Simulation summary

Within MACE-MPA-0 (machine-learned potential), InGaP2 in P3m1 (-1.6% biaxial strain in the (0001) plane) is found to have an energy relative to the unstrained cell of 5.547 meV/atom and a mean in-plane stress, positive in tension of -2.383 GPa.

Within PET-OMat-S (machine-learned potential), ordered Sn0.2Si0.8C in R3m (+2% biaxial strain in the (10-10) plane) is found to have an energy relative to the unstrained cell of 12.39 meV/atom and a mean in-plane stress, positive in tension of 8.345 GPa.

Within rev-vdW-DF2, β-tin(II) selenide (-1.5% biaxial strain in the (010) plane) is found to have an energy relative to the unstrained cell of 4.839 meV/atom and a mean in-plane stress, positive in tension of -1.951 GPa.

ordered Hf0.5Zr0.5O2 in Pc (-2% uniaxial strain along [010]) was studied in LDA, where its energy relative to the unstrained cell equals 4.031 meV/atom and its uniaxial stress, positive in tension equals -5.884 GPa.

Within PET-OMAD-S (machine-learned potential), carborundum (SiC) in P3m1 (+3% biaxial strain in the (10-10) plane, other dimensions held) is found to have an energy relative to the unstrained cell of 30.16 meV/atom and a mean in-plane stress, positive in tension of 14.70 GPa.

SrGaGeH in P3m1 (+1% biaxial strain in the (10-10) plane) was studied in r²SCAN, where its energy relative to the unstrained cell equals 1.000 meV/atom and its mean in-plane stress, positive in tension equals 1.088 GPa.

Within vdW-DF-C09, calcite-type AlBO3 in R-3c (+3% biaxial strain in the (0001) plane, other dimensions held) is found to have an energy relative to the unstrained cell of 26.89 meV/atom and a mean in-plane stress, positive in tension of 16.73 GPa.

Ge5Si7 in P3m1 (-0.5% biaxial strain in the (10-10) plane) was studied in PET-OMat-S (machine-learned potential), where its energy relative to the unstrained cell equals 0.610 meV/atom and its mean in-plane stress, positive in tension equals -0.880 GPa.

Within PBEsol, Sn2Ge2SSe3 in R-3m (+2.4% biaxial strain in the (0001) plane, other dimensions held) is found to have an energy relative to the unstrained cell of 10.35 meV/atom and a mean in-plane stress, positive in tension of 2.989 GPa.

Within PET-OMAD-S (machine-learned potential), TaW3Ag in Cm (+1% uniaxial strain along [001]) is found to have an energy relative to the unstrained cell of 1.431 meV/atom and a uniaxial stress, positive in tension of 2.869 GPa.

niobium monophosphide (NbP) in I4_1md (+1% biaxial strain in the (001) plane) was studied in r²SCAN, where its energy relative to the unstrained cell equals 3.820 meV/atom and its mean in-plane stress, positive in tension equals 3.641 GPa.

Within PBE, Cu3In2AlO6 in C2/m (+4.5% biaxial strain in the (010) plane, other dimensions held) (remark: doubtful: it includes the strain energy of another functional's geometry) is found to have an energy relative to the unstrained cell of 12.91 meV/atom.

GaAl2As3 in P3m1 (+0.5% biaxial strain in the (0001) plane) was studied in GFN1-xTB (tight binding), where its energy relative to the unstrained cell equals 0.428 meV/atom and its mean in-plane stress, positive in tension equals 0.616 GPa.

CdGeSb2Te5 in P3m1 (+2% biaxial strain in the (0001) plane) was studied in rev-vdW-DF2, where its energy relative to the unstrained cell equals 4.915 meV/atom and its mean in-plane stress, positive in tension equals 1.281 GPa.

Within rev-vdW-DF2, WNbSe2Te2 in P3m1 (-0.8% biaxial strain in the (0001) plane) is found to have an energy relative to the unstrained cell of 1.729 meV/atom and a mean in-plane stress, positive in tension of -1.336 GPa.

Within PBEsol, strontium titanium oxide (SrTiO3) in P4mm (+1.6% biaxial strain in the (001) plane, other dimensions held) is found to have an energy relative to the unstrained cell of 8.000 meV/atom and a mean in-plane stress, positive in tension of 6.514 GPa.

Within rev-vdW-DF2, BiSb3SeTe5 in Cm (-3% biaxial strain in the (001) plane, other dimensions held) (remark: doubtful: it relaxed to a cell whose proportions differ from the given one's by over 8%) is found to have an energy relative to the unstrained cell of 18.99 meV/atom and a mean in-plane stress, positive in tension of -3.324 GPa.

AlInGa2O6 in P-3m1 (-1.5% biaxial strain in the (10-10) plane) was studied in PBEsol (remark: doubtful: it includes the strain energy of another functional's geometry), where its energy relative to the unstrained cell equals 0.418 meV/atom.

Ag4CuInSn2 in Pm (-1% biaxial strain in the (010) plane) was studied in PBE (remark: doubtful), where its energy relative to the unstrained cell equals 0.951 meV/atom.

KO3Cl in Pnma (+4.5% shear strain between [001] and [100]) was studied in r²SCAN, where its energy relative to the unstrained cell equals 0.834 meV/atom and its shear stress equals 0.352 GPa.

BST 50/50 (BaSrTi2O6) in Fm-3m (-0.75% biaxial strain in the (111) plane) was studied in rigid-ion Morse (force field), where its energy relative to the unstrained cell equals 1.689 meV/atom and its mean in-plane stress, positive in tension equals -2.934 GPa.

ordered WGe0.2Si1.8 in Fmm2 (-2.4% uniaxial strain along [010]) was studied in PBE, where its energy relative to the unstrained cell equals 11.71 meV/atom and its uniaxial stress, positive in tension equals -11.37 GPa.

Hf2Ni2Sn in P4/mbm (+2.25% uniaxial strain along [100]) was studied in PET-MAD-S 1.6 (machine-learned potential), where its energy relative to the unstrained cell equals 3.278 meV/atom and its uniaxial stress, positive in tension equals 2.776 GPa.

A sheet of GeC (+1.6% uniaxial strain along a shortest lattice vector) was studied in revPBE+D3(BJ), where its energy relative to the unstrained cell equals 4.854 meV/atom and its uniaxial stress, positive in tension equals 2.153 N/m.